Compound  Case  Method  Remark  Initial-state Zn 1s core-level shift (CLS) from the mean Zn binding energy in the defect-free film [eV]  Zn 1s binding energy shift in the initial-state approximation, relative to the same atom without the defect [eV]
amorphous InGaZnO<sub>4</sub> quenched at 3 K/ps  Zn atom (bonded to 4 O and 1 H; to 4 O without the defect; 1.74 Å from the defect) at an O vacancy holding one H (charge +1; as H on metal; the missing O was bonded to 1 In, 1 Ga and 2 Zn; nearest metals Zn at 1.7 Å, Zn at 1.8 Å, Ga at 2.1 Å, In at 3.0 Å and Zn at 3.2 Å)  r2SCAN  not checked against measurements; a learned potential made the glass; includes a lasting rearrangement of the glass; without the cell's charged background, about 0.2 eV higher per unit of positive charge; with the core hole its sign may differ  0.70  0.57